Simulation summary

clean Rh(111), surface Rh atom (bonded to 9 Rh, and to Zr of the adsorbate; 0.1 Å below the adsorbate-free surface's top heavy atom) beside intact adsorbed ZrCl4, coverage 1.01 per nm² / r²SCAN on r²SCAN+rVV10 geometries / Bader atomic charge q(Rh) in the electronic ground state: -0.32 e / Bader charge of Rh with the core hole (hole charge included): -0.38 e